## α-gallium nitride, P on the N site paired with Fe on the Ga site, charge +1, spin 2, about C3v symmetry, nucleus: Ga with 3 N at 1.92 to 1.93 Å and 1 P at 2.26 Å, 3.71 Å from the atom with the most spin, mean of 3 alike
HSE06 results
remark: may be spin-contaminated; the isotropic part lacks core polarization
principal ⁶⁹Ga hyperfine value (smallest in size): 7.10 MHz
principal ⁶⁹Ga hyperfine value (middle in size): 7.35 MHz
principal ⁶⁹Ga hyperfine value (largest in size): 10.8 MHz